Computed values

When vanadium replacing Al in sapphire (Al2O3) (isotropic average, -1 charge state, 3 unpaired spins, electron-phonon scattering not included) is calculated with HSE06 (partly with r2SCAN force constants) + T-matrix and Boltzmann transport (remark: the same calculation in r2SCAN missed its lab check on dopants that give free carriers; the defect's scattering is probably a little low; leaves out scattering by the defect's spin or reorientation), the phonon thermal conductivity at room temperature and a defect density of 1 × 10¹⁷ cm⁻³ is 37.3 W/(m K), the lattice component of the thermal conductivity at room temperature with 1 × 10¹⁸ defects per cm³ is 37.3 W/(m K), the κph (T = 300 K, n_def = 1 × 10¹⁹ cm⁻³) is 36.8 W/(m K), the lattice thermal conductivity at room temperature for a defect concentration of 1 × 10²⁰ cm⁻³ is 33.2 W/(m K) and the kL (300 K, defect conc. 1e21 cm⁻³) is 21.8 W/(m K). When a Ge_In center in InAs (charge state +1, free-carrier scattering neglected, defect concentration 1 × 10²⁰ cm⁻³) is calculated with HSE06 (partly with r2SCAN force constants) + T-matrix and Boltzmann transport (remark: the same calculation in r2SCAN missed its lab check on dopants that give free carriers; the defect's scattering is probably a little low), the κL (300 K, defect IFC perturbation only) is 22.9 W/(m K). When a Hf_In center in cubic In2O3 (+1 charge state on the C2 indium site, excluding phonon scattering by free carriers) is calculated with PBEsol (partly with r2SCAN force constants) + T-matrix and Boltzmann transport (remark: the same calculation in r2SCAN missed its lab check on dopants that give free carriers; the defect's scattering is probably a little low), the phonon thermal conductivity at room temperature and a defect density of 1 × 10¹⁷ cm⁻³ is 12.8 W/(m K), the lattice component of the thermal conductivity at room temperature with 1 × 10¹⁸ defects per cm³ is 12.8 W/(m K), the κph (T = 300 K, n_def = 1 × 10¹⁹ cm⁻³) is 12.7 W/(m K), the lattice thermal conductivity at room temperature for a defect concentration of 1 × 10²⁰ cm⁻³ is 12.2 W/(m K) and the kL (300 K, defect conc. 1e21 cm⁻³) is 9.62 W/(m K). We ran r2SCAN + T-matrix and Boltzmann transport on a B_In center in GaInZnO4 in No. 160 (ordered structure, neutral defect, B relaxed off-site, resembling an interstitial–vacancy pair, defect concentration 1×10²⁰ cm⁻³) (remark: this method missed its lab check; the real, disordered material conducts heat much less well) and found that its 300 K lattice thermal conductivity k⊥c is 18.3 W/(m K) and its lattice thermal conductivity along the c axis at room temperature is 15.4 W/(m K). We ran HSE06 (partly with r2SCAN force constants) + T-matrix and Boltzmann transport on Al on C's site in 4H-SiC in P63mc (4H polytype, hexagonal (h) C site, charge -1, no free-carrier scattering, 1e20 defects/cm³, averaged over directions) (remark: the same calculation in r2SCAN missed its lab check on dopants that give free carriers; the defect's scattering is probably a little low; from a small supercell, whose images affect the defect strongly) and found that its κL (300 K, defect IFC perturbation only) is 236 W/(m K). We ran HSE06 (partly with r2SCAN force constants) + T-matrix and Boltzmann transport on an In_Be center in wurtzite BeO (defects of charge +1 at 1×10²⁰ cm⁻³, no scattering by free electrons or holes, mean over crystal directions) (remark: the same calculation in r2SCAN missed its lab check on dopants that give free carriers; the defect's scattering is probably a little low; from a small supercell, whose images affect the defect strongly) and found that its κL (300 K, defect IFC perturbation only) is 196 W/(m K). When a Zr_Si center in beta-Si3N4 in No. 176 (1 × 10²⁰ neutral defects per cubic centimeter) is calculated with r2SCAN + T-matrix and Boltzmann transport (remark: this method missed its lab check; may not be converged in the phonon mesh; this method makes the pure crystal's conductivity far too high), the 300 K lattice thermal conductivity k⊥c is 53.4 W/(m K) and the lattice thermal conductivity along the c axis at room temperature is 96.9 W/(m K). When a Li_In center in InP (charge state -2, free-carrier scattering neglected, defect concentration 1 × 10²⁰ cm⁻³) is calculated with PBEsol (partly with r2SCAN force constants) + T-matrix and Boltzmann transport (remark: the same calculation in r2SCAN missed its lab check on dopants that give free carriers; the defect's scattering is probably a little low; the change in the bonds probably reaches beyond the atoms calculated), the phonon thermal conductivity at room temperature with mean free paths limited to 20 nm by boundary scattering is 3.19 W/(m K), the phonon thermal conductivity at room temperature with mean free paths limited to 100 nm by boundary scattering is 6.16 W/(m K) and the phonon thermal conductivity at room temperature with mean free paths limited to 1000 nm by boundary scattering is 11.2 W/(m K).